First-principles data

compound; space group; system; method; remark; result
zinc-blende ZnS; F-43m; diffusion of interstitial arsenic, path: the lowest for long-range travel, charge -1; hybrid DFT (HSE06); not checked against measurements; migration barrier 0.54 eV
sapphire (aluminum(III) oxide); -; Cu_i, total magnetization (μB): 2 for q = +3, 1 for q = +2; DFT (r2SCAN); such values missed their lab check; emission width at 0 K (electron capture at charge +3) 0.74 eV
reaction Rh(C2H4)2(acac)* → Rh(CH3C(O)CHC(CH2)O)(C2H4)2* + H* on Rh(111) precovered with 11.4 Al per nm²; -; 1.57 nm² cell, acac: acetylacetonate; RPBE//rev-vdW-DF2; "the layer has a lower arrangement that the search missed; the barrier may be far too high, as the path may not begin at the reactant's lowest pose; the surface itself rearranges; the search may have missed a lower arrangement of the layer"; energy of the transition state relative to the gas-phase reactant -0.47 eV
amorphous InGaZnO4 with a low mass density of 5.53 g cm⁻³; -; "O atom (bonded to 2 In and 2 Zn; 3.59 Å from the defect) at interstitial H (charge +1; as a hydroxyl; nearest metals In at 2.7 Å, In at 2.8 Å, In at 3.0 Å, Ga at 3.2 Å and Ga at 3.3 Å)"; HSE06 on r²SCAN geometries; "such values missed their lab check; a learned potential made the glass; includes a lasting rearrangement of the glass"; quadrupole coupling C_Q of ¹⁷O -2.12 MHz
fluorinated anatase TiO2(101), with 10.3 F per nm²; -; reaction Ti(NMe2)* + F* + HNMe2(g) → Ti(NMe2)2* + HF(g) at a top Ti atom (originally bonded to 4 O and 2 F), surface unit cell of 1.16 nm²; r²SCAN+rVV10; "not checked against measurements; a state may be metastable"; reaction energy of the ligand's uptake 1.12 eV
cubic carbon (C); Fd-3m; nearest-neighbor H_i–S_C pair, lowest-energy configuration for each charge state; hybrid DFT (HSE06); -; "transition level above the valence band top at a hydrostatic volume change of -1.5% (0/-1) 5.323 eV; transition level above the valence band top at a hydrostatic volume change of +1.5% (0/-1) 5.241 eV; transition level above the valence band top at -1% strain under uniaxial stress along [110] in the most favourable orientation (0/-1) 5.181 eV; transition level above the valence band top at +1% strain under uniaxial stress along [110] in the most favourable orientation (0/-1) 5.084 eV"
cubic nickel monoaluminide (NiAl); Pm-3m; vacancy-mediated migration of vanadium, substituting for Ni, as a complex with a vacant Ni site; RPBE on r²SCAN geometries; "not checked against measurements; an upper bound; activation energies built on it missed their lab check"; "migration barrier (in all three dimensions) 2.49 eV; top of the highest hop in which the guest moves (above the lowest guest-vacancy pair) 2.13 eV"
tetragonal zirconium(IV) silicate (ZrSiO4); I41/amd; nearest-neighbor P_Si–N_O pair, charge -2, Cs symmetry, local vibrational mode: the highest of 3, mainly a stretch of P-N; PBEsol at r²SCAN's lattice; "its lab check passed, but had no case like this; may lie within the host's longitudinal optical band"; harmonic wavenumber 1128 cm-1
pristine Ta(110) surface; -; reaction H2O → OH* + H* (dissociative adsorption), surface cell area 1.23 nm²; rev-vdW-DF2//r²SCAN+rVV10; r2SCAN+rVV10 missed its lab check on barriers; "activation barrier (from the adsorbed state) 0.15 eV; transition-state energy (relative to the separated reactants) -0.53 eV; reverse barrier 2.48 eV"
amorphous Ga-Zn mixed oxide with a molar Ga-to-Zn ratio of 1:5; -; "Ga atom (bonded to 4 O; 2.94 Å from the defect) at an O vacancy (charge +2; the missing O was bonded to 4 Zn; nearest metals Zn at 1.9 Å, Zn at 2.0 Å, Zn at 2.3 Å, Zn at 2.4 Å and Ga at 2.9 Å)"; DFT (r2SCAN); "not checked against measurements; a learned potential made the glass; without the cell's charged background, about 0.2 eV higher per unit of positive charge; with the core hole its sign may differ"; "initial-state Ga 1s binding-energy shift (relative to its element's mean in the defect-free film) -0.42 eV; initial-state Ga 1s binding-energy shift (relative to the same atom without the defect) -0.08 eV"
aqueous [Mg(C6H6O7)(H2O)3]; -; "octahedral, singlet, ligand bound by 1 alcohol OH and 2 carboxyl O, protonated at carboxyl O and coordinated alcohol O; ligand, in any protonation state: citrate"; ωB97M-V/SMD//B3LYP-D4 with no outer waters; -; "intrinsic atomic orbital charge on Mg 1.65 e; intrinsic atomic orbital charge on the citrate ligand -1.81 e; mean intrinsic atomic orbital charge per water ligand 0.06 e; intrinsic atomic orbital charge on the most positive H 0.436 e"
SiF2-Si bond along an edge of a ten-atom silicon cage with H caps, as on Si(100), under aqueous H2O2/F⁻ oxidation; -; 3 additional explicit waters, 1 M preassociated etchant, alternative (not the lowest) path, multistep oxidation; r²SCAN-D4/SMD//B3LYP-D4; "this method missed its lab check; the vibrations don't confirm a saddle"; Gibbs energy barrier at 25 °C (largest rise from the reactants or any minimum reached first) 20.4 kJ/mol
orthorhombic titanium monosilicide (TiSi); Pnma; helium trapped by the titanium vacancy; PBEsol on rescaled r²SCAN geometries; not checked against measurements; "log10 of the vacancies per host atom needed to trap half of the He (100 °C) -36.1; log10 of the vacancies per host atom needed to trap half of the He (400 °C) -20.0; log10 of the vacancies per host atom needed to trap half of the He (800 °C) -12.5"
amorphous Ga-Zn mixed oxide with a molar Ga-to-Zn ratio of 5:1; -; "O atom (bonded to 2 Ga and 1 Zn; 3.34 Å from the defect) at an O vacancy (charge +2; the missing O was bonded to 3 Ga; nearest metals Ga at 1.7 Å, Ga at 2.4 Å, Ga at 2.7 Å, Ga at 2.9 Å and Ga at 3.2 Å)"; DFT (r2SCAN); "not checked against measurements; a learned potential made the glass; without the cell's charged background, about 0.2 eV higher per unit of positive charge; with the core hole its sign may differ"; "initial-state O 1s binding-energy shift (relative to its element's mean in the defect-free film) -0.38 eV; initial-state O 1s binding-energy shift (relative to the same atom without the defect) 0.17 eV"
Cl-exchanged α-quartz SiO2(0001) (9.7 geminal silanols per nm², 6.3 OH→Cl exchanges per nm²); -; one impact of a neutral 50 eV Ar atom, incident at 90° to the surface plane, undeflected path 1.52 Å from Cl and 1.33 Å from O, respectively 0.7 Å above and 2.2 Å below the highest host atom, depth positive below that atom, target temperature 0 K; r²SCAN molecular dynamics; "the total energy wasn't well conserved; one trajectory, not a mean"; "kinetic energy of the slab (at 27 fs) 5.87 eV; kinetic energy of the slab (at 31.9 fs) 7.28 eV; kinetic energy of the slab (at 41.8 fs) 12.15 eV; kinetic energy of the slab (at 49.9 fs) 18.10 eV; kinetic energy of the slab (at 104.9 fs) 18.81 eV; kinetic energy of the slab (at 278.9 fs) 14.51 eV"
Zr2Si; I4/mcm; randomly placed Zr atoms on Si sites, 6.2 per 100 lattice sites, or 19% of the Si sites; LDA on PBEsol geometries; -; density of states at the Fermi level 0.70 states/(eV atom)
monoclinic ZrO2; P21/c; Ge on Zr's site next to Ta on Zr's site, charge +1; DFT (r2SCAN); such values missed their lab check; "initial-state O 1s binding-energy shift from the perfect crystal (one atom 1.0 Å from the defect's centre) 0.65 eV; initial-state O 1s binding-energy shift from the perfect crystal (one atom 1.7 Å from the defect's centre) -0.04 eV; initial-state O 1s binding-energy shift from the perfect crystal (one atom 2.4 Å from the defect's centre) 0.38 eV; initial-state O 1s binding-energy shift from the perfect crystal (one atom 2.5 Å from the defect's centre) 0.59 eV; initial-state O 1s binding-energy shift from the perfect crystal (one atom 2.6 Å from the defect's centre) 0.28 eV; initial-state O 1s binding-energy shift from the perfect crystal (one atom 2.9 Å from the defect's centre) 0.12 eV"
a single Ge adatom on TiN(111), with a full layer of NH in the places of the next N; -; -; r²SCAN+rVV10; an idealized termination; "distance to the nearest N atom (at the easiest hop's saddle) 1.90 Å; height above the clean surface's outermost atom (at the easiest hop's saddle) 0.46 Å; Bader charge (at the easiest hop's saddle) 1.00 e; magnitude of its Hirshfeld spin moment (at the easiest hop's saddle) 0.00 μB"
rhombohedral barium metatitanate; -; Ni_Ba; r²SCAN with HSE06 band edges; this method missed its lab check; "highest stable charge 2 e; lowest stable charge -1 e"
bare Al(111) substrate; -; ordered monolayer of the alkyne C8H6 (R-C≡CH → RCC* + ½ H2, R = phenyl), 4.84 molecules/nm², 2 per cell; BEEF-vdW on rev-vdW-DF2 geometries; not checked against measurements; work function of the uncoated surface 4.27 eV
MgZn7Se8; F-43m; Re on Zn's site, an ordered alloy, on the 4b site with 4 Se neighbours at a mean 2.47 Å; DD-RSH-CAM; -; "zero phonon line (electron capture at charge +2) 2.43 eV; relaxation energy (electron capture at charge +2) 0.24 eV; mean phonon energy (electron capture at charge +2) 24 meV; lower bound on the Huang Rhys factor (electron capture at charge +2) 9.8; classical barrier to nonradiative capture (electron capture at charge +2) 5.07 eV; emission peak if radiative (electron capture at charge +2) 2.19 eV"
interstitial B at the metastable form of the coincidence interface of Si-terminated NiSi2(111) with N-terminated TiN(111); -; areal solute density 1/0.88 nm⁻², commensurate 7:12 surface cells, θ = 10.9°, ε(TiN) = -2.8%, -2.8%; DFT-PBEsol; "the same calculation in r2SCAN missed its lab check; an idealized interface, with no sites tried inside the TiN; the clean interface may be only metastable; the conductor would break within itself first; the fracture surfaces are metastable"; Rice-Wang change in the work of separation per solute atom (negative if embrittling) (solute on the TiN fracture surface) -2.69 eV
amorphous In-Zn mixed oxide with a molar In-to-Zn ratio of 2:1; -; "O atom (bonded to 3 In; 2.91 Å from the defect) at interstitial H (charge -1; as H on metal; nearest metals Zn at 1.7 Å, In at 1.9 Å, In at 2.7 Å, In at 3.1 Å and In at 3.2 Å)"; LAK on r²SCAN geometries; "such values missed their lab check; a learned potential made the glass; usually not the lowest form at this charge"; quadrupole coupling C_Q of ¹⁷O 3.85 MHz
third transition state in the aqueous cleavage of the Si-O bond of Si(OH)F2-OH by water; -; "3 further explicit waters, in pure water, associative path; at this point: H transfer"; B3LYP-D4/C-PCM; -; "Si-O distance (bond to the leaving group) 1.798 Å; magnitude of the imaginary frequency 506 cm-1"